First-principles data

Crystal; Space group; Case; Theory; Remark; Result
RuCo2NiAl2; P3m1, #156; -; LDA; doubtful; cell volume per atom 11.3 A^3/atom
Mg4CdHgS6; P1, #1; -; r²SCAN; -; CBM effective mass 0.27 m0
AgAuSiSSe2; P2_1, #4; -; HSE06; doubtful: the cells may differ in a second way, such as a distortion that only some of them made, so their differences needn't come from the stated change; density 5.092 g cm⁻³
Hf2WPt; P4/mmm; -; PET-OMAD-S (machine-learned potential); -; lowest q = 0 optical phonon frequency ν_opt (minus sign if imaginary) 93.58 cm⁻¹
Bi6S2Se2Te5; C2/m, #12; -; r2SCAN+D3(BJ); -; mean first-shell distance at the Bi site 3.018 Å
TiMn; P4/nmm; -; RPA@PBEsol; doubtful: it includes the strain energy of another functional's geometry; formation energy -0.02 eV/atom
Ni6PtPd; Cm, #8; -; EAM (force field); -; incompressibility 192 GPa
LaZn2SbAs; P4/nmm, #129; -; r2SCAN+SOC; -; DOS within ~0.2 eV of E_F 0.343 states/eV per atom
Mn3Co2Ni7; Pmmm; at 4 GPa; PBEsol; -; "length of lattice vector a 3.443 Å; unit-cell parameter b 3.481 Å; lattice parameter c 10.45 Å; density 9.194 g cm⁻³; average nearest-neighbor distance ⟨d_NN⟩ 2.442 Å; minimum distance from Mn to its nearest neighbors 2.433 Å"
SnZnO2; P4mm, #99; -; rev-vdW-DF2; -; DOS within ~0.4 eV of E_F 0.128 states/eV per atom
Mn3FeAl4; P4/mmm, #123; -4.5% axial strain along [001] at fixed cross-section; MGGAC; -; net magnetic moment μ 1.28 μB/atom
Hf4MgN2Se; P-6m2, #187; -; PBEsol; -; formation energy -1.25 eV/atom
Co3Ni3Sn2; Pm, #6; -; PBEsol; -; formation energy -0.05 eV/atom
Cu3Au-type Ni3Sn; -; -; r²SCAN; -; "c44 108.7 GPa; ν_H 0.298; polycrystalline longitudinal elastic wave velocity v_l 5.571 km s⁻¹; polycrystalline shear wave velocity 2.987 km s⁻¹; Debye temperature from elastic constants 427.1 K"
VRh8; I4/mmm, #139; -; PET-OMAD-S (machine-learned potential); -; "G_H 165.4 GPa; E_Hill 412.8 GPa; c11 511.7 GPa; c12 112.3 GPa; c13 193.9 GPa; c33 431.0 GPa"
Co3Ni; P6_3/mmc, #194; -0.8% axial strain in the [1-100] direction; r²SCAN; -; "DOS within ~0.2 eV of E_F 0.546 states/eV per atom; spin polarisation of the electronic states near the Fermi level -55.38 %; maximum local spin moment 1.846 μ_B"
Rb2SeCl6; Fm-3m; -; PET-MAD-S 1.6 (machine-learned potential); -; incompressibility 15 GPa
TiMnIrSn; F-43m; -; MACE-MPA-0 (machine-learned potential); -; "G_H 44.84 GPa; E_Hill 121.7 GPa; c11 156.3 GPa; c12 134.3 GPa; c44 102.6 GPa; ν_H 0.357"
BaCuTe2; P4/nmm; +0.5% biaxial strain in the (001) plane; PET-MAD-S 1.6 (machine-learned potential); -; cell volume per atom 31.0 A^3/atom
Ag6InGe; Fmmm, #69; -; SevenNet-0 (machine-learned potential); -; "G_H 10.16 GPa; E_Hill 29.32 GPa; ν_H 0.442; polycrystalline longitudinal elastic wave velocity v_l 3.263 km s⁻¹; polycrystalline shear wave velocity 1.049 km s⁻¹; Debye temperature from elastic constants 133.8 K"
CH3N3O2S; P-1; at 1.5 GPa; r2SCAN+D3(BJ); -; "longest O–X distance (X = first-shell neighbor) 1.438 Å; ΔV/V_0 -8.232 %"
Mg2PdCu3; R-3m, #166; -; PET-OMat-S (machine-learned potential); -; lowest q = 0 optical phonon frequency ν_opt (minus sign if imaginary) 75.50 cm⁻¹
Zr5Ru4In; P4/mmm, #123; -1.2% axial strain in the [100] direction; mBEEF; -; "strain energy E_s 2.611 meV/atom; uniaxial stress (tension positive) -3.268 GPa"
In5P2Sb3; Immm, #71; -; optB88-vdW; doubtful: it includes the strain energy of another functional's geometry; formation energy 0.04 eV/atom
Hf3NbZn8; P3m1, #156; -; PET-OMat-S (machine-learned potential); -; formation energy -0.20 eV/atom
SrTa2O6; P4/mmm; -1% biaxial strain in the (001) plane; PBEsol; -; "threshold energy for strong absorption (10 per micrometer) 3.442 eV; reflectivity at 589 nm 17.55 %; real part of the complex refractive index at 589 nm 2.442; imaginary refractive index (589 nm) 0.000; real part of the complex refractive index at 193 nm 1.439; imaginary refractive index (193 nm) 1.698"
Ge3SSe5; P31m, #157; -; LDA; -; formation energy -0.18 eV/atom
Ca3Au2AgAl3; P-62m, #189; -; SG4; doubtful; DOS within ~0.2 eV of E_F 0.595 states/eV per atom
PdCdCu3; C2/c, #15; -; r2SCAN+rVV10; -; DOS within ~0.2 eV of E_F 0.290 states/eV per atom
WMo3S2Te6; Imm2, #44; -; rev-vdW-DF2; -; CBM effective mass 0.67 m0
C51H33Cl3O4S4; P1; at 2 GPa; evGW0@r2SCAN; -; calculated energy band gap 4.79 eV
NbNi; P4/mmm, #123; -; r2SCAN-L; -; cell volume per atom 14.2 A^3/atom